Simulation summary

cubic Ca4O3 (P-43m, #215) was studied in PET-OMat-S+D3(BJ) (machine-learned potential), where its lattice thermal conductivity (κxx + κyy + κzz)/3 at 300 K equals 18.95 W/(m·K) and its Tr(κL)/3 at 300 K with zero isotopic mass variance equals 19.50 W/(m·K). Within PET-OMAD-S (machine-learned potential), tetragonal silver aluminum diselenide (AgAlSe2) (P-4m2, #115) (+0.75% biaxial strain in the (001) plane) is found to have a lattice thermal conductivity (κxx + κyy + κzz)/3 at 300 K of 1.954 W/(m·K), a phonon thermal conductivity perpendicular to the c-axis at 300 K of 2.271 W/(m·K), a c-axis κ_lat at 300 K of 1.322 W/(m·K) and a Tr(κL)/3 at 300 K with zero isotopic mass variance of 1.966 W/(m·K). Within PBEsol, orthorhombic CdHg4SSe4 (Imm2, #44) (remark: doubtful) is found to have a lattice thermal conductivity (κxx + κyy + κzz)/3 at 300 K of 0.828 W/(m·K) and a Tr(κL)/3 at 300 K with zero isotopic mass variance of 0.831 W/(m·K). Within PET-MAD-S 1.6 (machine-learned potential), tetragonal ZrOTe (P4/nmm, #129) is found to have a lattice thermal conductivity (κxx + κyy + κzz)/3 at 300 K of 8.342 W/(m·K), a phonon thermal conductivity perpendicular to the c-axis at 300 K of 12.02 W/(m·K), a c-axis κ_lat at 300 K of 0.982 W/(m·K) and a Tr(κL)/3 at 300 K with zero isotopic mass variance of 8.520 W/(m·K). HfSnS4 (P-3m1) (1 + 1 superlattice) was studied in PET-MAD-S 1.6+D3(BJ) (machine-learned potential), where its lattice thermal conductivity (κxx + κyy + κzz)/3 at 300 K equals 9.934 W/(m·K), its phonon thermal conductivity perpendicular to the c-axis at 300 K equals 14.51 W/(m·K), its c-axis κ_lat at 300 K equals 0.778 W/(m·K) and its Tr(κL)/3 at 300 K with zero isotopic mass variance equals 10.12 W/(m·K). Within r2SCAN, tetragonal ordered Mg0.4Zn0.6O (I-4m2, #119) is found to have a lattice thermal conductivity (κxx + κyy + κzz)/3 at 300 K of 28.45 W/(m·K), a phonon thermal conductivity perpendicular to the c-axis at 300 K of 33.13 W/(m·K) and a Tr(κL)/3 at 300 K with zero isotopic mass variance of 30.56 W/(m·K). hexagonal Ga3As2Sb (P6_3mc, #186) was studied in PET-OMat-S (machine-learned potential), where its lattice thermal conductivity (κxx + κyy + κzz)/3 at 300 K equals 13.67 W/(m·K), its phonon thermal conductivity perpendicular to the c-axis at 300 K equals 15.39 W/(m·K), its c-axis κ_lat at 300 K equals 10.22 W/(m·K) and its Tr(κL)/3 at 300 K with zero isotopic mass variance equals 13.90 W/(m·K). trigonal CdHg2SeTe2 (P3m1, #156) was studied in r2SCAN (remark: doubtful: two programs disagree under PBEsol), where its lattice thermal conductivity (κxx + κyy + κzz)/3 at 300 K equals 0.835 W/(m·K), its phonon thermal conductivity perpendicular to the c-axis at 300 K equals 0.848 W/(m·K), its c-axis κ_lat at 300 K equals 0.810 W/(m·K) and its Tr(κL)/3 at 300 K with zero isotopic mass variance equals 0.838 W/(m·K). Within PET-OMAD-S+D3(BJ) (machine-learned potential), InGaAl2N4 (R-3m) is found to have a lattice thermal conductivity (κxx + κyy + κzz)/3 at 300 K of 12.32 W/(m·K), a phonon thermal conductivity perpendicular to the c-axis at 300 K of 13.93 W/(m·K), a c-axis κ_lat at 300 K of 9.115 W/(m·K) and a Tr(κL)/3 at 300 K with zero isotopic mass variance of 12.37 W/(m·K). Within PET-OMat-S (machine-learned potential), tetragonal BiSeO (I4/mmm, #139) (+2% uniaxial strain along [001]) is found to have a lattice thermal conductivity (κxx + κyy + κzz)/3 at 300 K of 1.946 W/(m·K), a phonon thermal conductivity perpendicular to the c-axis at 300 K of 2.350 W/(m·K), a c-axis κ_lat at 300 K of 1.135 W/(m·K) and a Tr(κL)/3 at 300 K with zero isotopic mass variance of 1.955 W/(m·K). rhombohedral magnesium selenide (MgSe) (R3m, #160) was studied in PET-MAD-S 1.6 (machine-learned potential), where its lattice thermal conductivity (κxx + κyy + κzz)/3 at 300 K equals 19.31 W/(m·K), its phonon thermal conductivity perpendicular to the c-axis at 300 K equals 19.88 W/(m·K), its c-axis κ_lat at 300 K equals 18.18 W/(m·K) and its Tr(κL)/3 at 300 K with zero isotopic mass variance equals 21.23 W/(m·K). LiMgVO4 (Cmcm) was studied in PET-OMAD-S (machine-learned potential), where its lattice thermal conductivity (κxx + κyy + κzz)/3 at 300 K equals 7.596 W/(m·K) and its Tr(κL)/3 at 300 K with zero isotopic mass variance equals 7.641 W/(m·K).